DFT results

Q: What does HSE06 give for a Si dangling bond (backed by two Si and one Ge, a model of the Pb1 centre) with B in place of the Si near the interface of SiO<sub>2</sub> on Si<sub>0.75</sub>Ge<sub>0.25</sub>(001) pseudomorphic to Si (1.0 Å into the Si0.75Ge0.25 from interface 1) (remark: one site in one model; shallow levels aren't counted)?
A: The stable charge across the gap of Si0.75Ge0.25 is 0.00 e.